Simulation summary

Calculations on InGaPAs [P3m1] with GGA-PBE yield a length of lattice vector a of 4.129 Å, a c-axis lattice parameter of 6.797 Å, a ρ_calc of 4.806 g/cm^3, a mean nearest-neighbour distance of 2.465 Å, a minimum distance from In to its nearest neighbors of 2.552 Å and a maximum first-shell In–neighbour separation r_max of 2.676 Å.